Computed values

Crystal  Space group  System  Method  Closest F-Si contact [angstrom]  Closest F-Co contact [angstrom]  F offset from the nearest ideal Si position [angstrom]  Site-to-site distance d for the F jump [angstrom]
CoSi2  Fm-3m, No. 225  interstitial F diffusion, highest-energy TS for 3D migration, F coordination: 1 Si + 1 Co  DFT-r2SCAN  1.70  1.91  1.17  1.51